Simulation summary

[r2SCAN] Z phase (CrNbN): DOS within ~0.4 eV of EF = 0.367 states/eV per atom
[HSE06] monoclinic NaK2BP2 (space group C2/m), neutral Na-site vacancy (V_Na), 36-site supercell (remark: doubtful: the k-mesh, or the interpolation on it, may be too coarse): calculated max. energy gap near EF = 2.248 eV, net μ_spin per cell = 1 μ_B, largest local magnetic moment (spin contribution) = 0.067 μ_B
[PBEsol] rock-salt ScN (space group Fm-3m), Zr substituting for Sc, 1 in 16: DOS within ~0.4 eV of EF = 0.071 states/eV per atom
[r2SCAN] B11 TiAu (space group P4/nmm), Bi substituting for Au, 25% Bi: DOS within ~0.4 eV of EF = 0.954 states/eV per atom
[HSE06] IrB, (100) slab, roughly 8 Å in thickness, outermost Ir sites occupied by Co: calculated E_gap = 0.00 eV
[r2SCAN] triclinic Hg2Cd3MgTe6 (space group P1): a-axis length = 4.636 Å, lattice parameter b = 8.023 Å, unit cell dimension c = 12.23 Å
[BEEF-vdW] tetragonal NiCo2Fe2 (space group I4mm): net magnetic moment μ = 1.82 μB/atom
[r2SCAN] monoclinic ordered Cs0.4Li0.6At (space group C2/m): E_f = -1.57 eV/atom
[PBEsol] tetragonal Zn2PdY3 (space group P4/mmm): C33 = 109.0 GPa, C44 = 41.93 GPa, Poisson's ratio from the Hill-averaged bulk and shear moduli = 0.289, longitudinal acoustic velocity (polycrystalline average) = 4.405 km s⁻¹, transverse elastic wave velocity in the polycrystal = 2.398 km s⁻¹, Debye temperature from elastic wave velocities = 286.9 K
[HSEsol] tetragonal GaRuSr (space group P4/nmm), (101) slab, 3.8 Å thick: DOS within ~0.2 eV of EF = 0.319 states/eV per atom
[HSE06] Y3BiO6 (space group R-3), Ge substituting for Bi (site 2 of 2), 1 in 4: a-axis length = 9.548 Å, unit cell dimension c = 11.46 Å, doped-site bond distance d_avg, averaged over the 6 nearest neighbours = 2.142 Å, change in average atomic volume = -2.407 %
[BEEF-vdW] monoclinic Ga2AlAgBa (space group C2): DOS within ~0.4 eV of EF = 0.420 states/eV per atom